Computed values

orthorhombic La2RhIrGe4 (Amm2) | r2SCAN | absorption cross section per particle volume (C_abs/V) for a small sphere immersed in water, 400 to 700 nm 19 μm²/μm³ | absorption cross section per particle volume (C_abs/V) for a small sphere immersed in water, 700 to 1350 nm 7.5 μm²/μm³
monoclinic Pd3Pt2In (P2_1/m) | r2SCAN | absorption cross section per particle volume (C_abs/V) for a small sphere immersed in water, 400 to 700 nm 17 μm²/μm³ | absorption cross section per particle volume (C_abs/V) for a small sphere immersed in water, 700 to 1350 nm 3.8 μm²/μm³
orthorhombic Y5In2Ge2 (Cmce) | r2SCAN | absorption cross section per particle volume (C_abs/V) for a small sphere immersed in water, 400 to 700 nm 19 μm²/μm³ | absorption cross section per particle volume (C_abs/V) for a small sphere immersed in water, 700 to 1350 nm 6.7 μm²/μm³
LaCo2Si (P63/mmc) | r2SCAN | absorption cross section per particle volume (C_abs/V) for a small sphere immersed in water, 400 to 700 nm 20 μm²/μm³ | absorption cross section per particle volume (C_abs/V) for a small sphere immersed in water, 700 to 1350 nm 6.4 μm²/μm³
tetragonal Ca2MgZn7 (P-4m2) | r2SCAN | absorption cross section per particle volume (C_abs/V) for a small sphere immersed in water, 400 to 700 nm 24 μm²/μm³ | absorption cross section per particle volume (C_abs/V) for a small sphere immersed in water, 700 to 1350 nm 2.8 μm²/μm³
Mg4Pt3Zn (I4/mmm) | r2SCAN | absorption cross section per particle volume (C_abs/V) for a small sphere immersed in water, 400 to 700 nm 19 μm²/μm³ | absorption cross section per particle volume (C_abs/V) for a small sphere immersed in water, 700 to 1350 nm 2.9 μm²/μm³
La3Ni3Sb4 (I-43d) | r2SCAN | absorption cross section per particle volume (C_abs/V) for a small sphere immersed in water, 400 to 700 nm 11 μm²/μm³ | absorption cross section per particle volume (C_abs/V) for a small sphere immersed in water, 700 to 1350 nm 7.0 μm²/μm³
trigonal La2ON (P-3m1) | r2SCAN | absorption cross section per particle volume (C_abs/V) for a small sphere immersed in water, 400 to 700 nm 7.9 μm²/μm³ | absorption cross section per particle volume (C_abs/V) for a small sphere immersed in water, 700 to 1350 nm 13 μm²/μm³
orthorhombic ZrPt2 (Pnma) | r2SCAN | absorption cross section per particle volume (C_abs/V) for a small sphere immersed in water, 400 to 700 nm 11 μm²/μm³ | absorption cross section per particle volume (C_abs/V) for a small sphere immersed in water, 700 to 1350 nm 3.5 μm²/μm³
hexagonal BaIn2As2 (P6_3/mmc) | r2SCAN+rVV10 | absorption cross section per particle volume (C_abs/V) for a small sphere immersed in water, 400 to 700 nm 5.7 μm²/μm³ | absorption cross section per particle volume (C_abs/V) for a small sphere immersed in water, 700 to 1350 nm 0.89 μm²/μm³
rhombohedral Ba2Pd2Au15 (R-3m) | r2SCAN | absorption cross section per particle volume (C_abs/V) for a small sphere immersed in water, 400 to 700 nm 23 μm²/μm³ | absorption cross section per particle volume (C_abs/V) for a small sphere immersed in water, 700 to 1350 nm 5.9 μm²/μm³
monoclinic Pd3Pt4Al2 (C2/m) | r2SCAN | absorption cross section per particle volume (C_abs/V) for a small sphere immersed in water, 400 to 700 nm 15 μm²/μm³ | absorption cross section per particle volume (C_abs/V) for a small sphere immersed in water, 700 to 1350 nm 3.9 μm²/μm³
ScFe6Si6 (P6/mmm) | r2SCAN | absorption cross section per particle volume (C_abs/V) for a small sphere immersed in water, 400 to 700 nm 13 μm²/μm³ | absorption cross section per particle volume (C_abs/V) for a small sphere immersed in water, 700 to 1350 nm 5.1 μm²/μm³
rhombohedral BaPd2AgIn4 (R-3m) | r2SCAN | absorption cross section per particle volume (C_abs/V) for a small sphere immersed in water, 400 to 700 nm 24 μm²/μm³ | absorption cross section per particle volume (C_abs/V) for a small sphere immersed in water, 700 to 1350 nm 5.0 μm²/μm³
YNi3Si (P4mm) | r2SCAN | absorption cross section per particle volume (C_abs/V) for a small sphere immersed in water, 400 to 700 nm 19 μm²/μm³ | absorption cross section per particle volume (C_abs/V) for a small sphere immersed in water, 700 to 1350 nm 4.6 μm²/μm³
rhombohedral Sc4RhZn2Ga (R-3m) | r2SCAN | absorption cross section per particle volume (C_abs/V) for a small sphere immersed in water, 400 to 700 nm 16 μm²/μm³ | absorption cross section per particle volume (C_abs/V) for a small sphere immersed in water, 700 to 1350 nm 7.7 μm²/μm³
monoclinic Ca2Ir2ZnGe3 (Cm) | r2SCAN | absorption cross section per particle volume (C_abs/V) for a small sphere immersed in water, 400 to 700 nm 21 μm²/μm³ | absorption cross section per particle volume (C_abs/V) for a small sphere immersed in water, 700 to 1350 nm 5.7 μm²/μm³
orthorhombic ScZnGaSn (Pmmm) | r2SCAN | absorption cross section per particle volume (C_abs/V) for a small sphere immersed in water, 400 to 700 nm 12 μm²/μm³ | absorption cross section per particle volume (C_abs/V) for a small sphere immersed in water, 700 to 1350 nm 4.3 μm²/μm³
monoclinic SrSnSi (C2/m) | r2SCAN | absorption cross section per particle volume (C_abs/V) for a small sphere immersed in water, 400 to 700 nm 11 μm²/μm³ | absorption cross section per particle volume (C_abs/V) for a small sphere immersed in water, 700 to 1350 nm 3.3 μm²/μm³
trigonal SnSb2Te3 (P-3m1) | r2SCAN+rVV10 | absorption cross section per particle volume (C_abs/V) for a small sphere immersed in water, 400 to 700 nm 8.3 μm²/μm³ | absorption cross section per particle volume (C_abs/V) for a small sphere immersed in water, 700 to 1350 nm 2.6 μm²/μm³
orthorhombic Sr3Ga11 (Immm) | r2SCAN | absorption cross section per particle volume (C_abs/V) for a small sphere immersed in water, 400 to 700 nm 12 μm²/μm³ | absorption cross section per particle volume (C_abs/V) for a small sphere immersed in water, 700 to 1350 nm 4.5 μm²/μm³
hexagonal YMg2Al6 (P6/mmm) | r2SCAN | absorption cross section per particle volume (C_abs/V) for a small sphere immersed in water, 400 to 700 nm 8.6 μm²/μm³ | absorption cross section per particle volume (C_abs/V) for a small sphere immersed in water, 700 to 1350 nm 3.4 μm²/μm³
tetragonal CaZn9Al2 (I4_1/amd) | r2SCAN | absorption cross section per particle volume (C_abs/V) for a small sphere immersed in water, 400 to 700 nm 7.3 μm²/μm³ | absorption cross section per particle volume (C_abs/V) for a small sphere immersed in water, 700 to 1350 nm 2.6 μm²/μm³
PdSc6S4 (Cmcm) | r2SCAN | absorption cross section per particle volume (C_abs/V) for a small sphere immersed in water, 400 to 700 nm 31 μm²/μm³ | absorption cross section per particle volume (C_abs/V) for a small sphere immersed in water, 700 to 1350 nm 6.7 μm²/μm³